Computed values

Q: What does rVV10 give for alpha-tin monosulfide (#62) (+1.2% equibiaxial strain in (100))?
A: The longest Sn–neighbour distance in the first coordination sphere is 2.717 Å and the (100) out-of-plane strain is -0.766 %.

Q: What does GGA-PBEsol give for monoclinic ordered Sn₀.₁Si₀.₄Ge₀.₅ (#8) (+0.75% [010] uniaxial strain)?
A: The longest Sn–neighbour distance in the first coordination sphere is 2.624 Å.

Task: estimate the GGA-PBE result for monoclinic ordered Sn₀.₇₅Ge₀.₂₅O₂ (#12) (-3% [100] uniaxial strain).
Answer: longest Sn–neighbour distance in the first coordination sphere 2.110 Å and average lateral strain 1.014 %

Task: estimate the GGA-PBEsol result for Sn5Ge11 (Pmm2) (-1.5% biaxial strain in the (010) plane).
Answer: longest Sn–neighbour distance in the first coordination sphere 2.651 Å and (010) out-of-plane strain 1.039 %

Q: What does GGA-PBEsol give for orthorhombic Cu₆GaSn (#25) (-0.8% equibiaxial strain in (001))?
A: The longest Sn–neighbour distance in the first coordination sphere is 2.701 Å and the (001) out-of-plane strain is 0.894 %.

Q: What does GGA-PBEsol give for monoclinic ordered Sn₀.₅Si₀.₅O₂ (#3) (-0.75% [010] uniaxial strain)?
A: The longest Sn–neighbour distance in the first coordination sphere is 1.953 Å and the average lateral strain is 0.104 %.

Q: What does GGA-PBE give for monoclinic ordered Sn₀.₁₂₅Ge₀.₈₇₅ (#8) (under 1 GPa)?
A: The longest Sn–neighbour distance in the first coordination sphere is 2.652 Å and the relative volume change is -1.717 %.

Task: estimate the GGA-PBE result for SnSi2 (Imm2).
Answer: longest Sn–neighbour distance in the first coordination sphere 2.627 Å

Q: What does r²SCAN give for orthorhombic PbSnTe₂ (#51) (-1% equibiaxial strain in (001))?
A: The longest Sn–neighbour distance in the first coordination sphere is 3.215 Å and the (001) out-of-plane strain is 1.196 %.

Q: What does rev-vdW-DF2 give for orthorhombic ordered SnS₀.₅Se₀.₅ (#31) (+2% equibiaxial strain in (010))?
A: The longest Sn–neighbour distance in the first coordination sphere is 2.814 Å and the (010) out-of-plane strain is -1.078 %.

Q: What does r²SCAN give for Sn3SiO8 (C2/m) (-1% biaxial strain in the (001) plane)?
A: The longest Sn–neighbour distance in the first coordination sphere is 2.088 Å and the (001) out-of-plane strain is 1.136 %.

Task: estimate the GGA-PBEsol result for orthorhombic ordered SnS₀.₁₂₅Te₀.₈₇₅ (#47) (-3% equibiaxial strain in (100)).
Answer: longest Sn–neighbour distance in the first coordination sphere 3.206 Å and (100) out-of-plane strain 2.211 %

Q: What does GGA-PBEsol give for PtCu5Sn6 (C2/m) (+3% biaxial strain in the (001) plane)?
A: The longest Sn–neighbour distance in the first coordination sphere is 2.820 Å and the (001) out-of-plane strain is -2.526 %.

Task: estimate the r²SCAN result for orthorhombic Ag₃Cu₃Sn₂ (#25).
Answer: longest Sn–neighbour distance in the first coordination sphere 3.043 Å

Task: estimate the GGA-PBEsol result for orthorhombic Ag₂CuSn (#25) (+1.6% equibiaxial strain in (001)).
Answer: longest Sn–neighbour distance in the first coordination sphere 2.997 Å and (001) out-of-plane strain -1.920 %

Task: estimate the GGA-PBEsol result for orthorhombic S₄SnV (#65) (under 6 GPa).
Answer: longest Sn–neighbour distance in the first coordination sphere 2.507 Å and relative volume change -5.772 %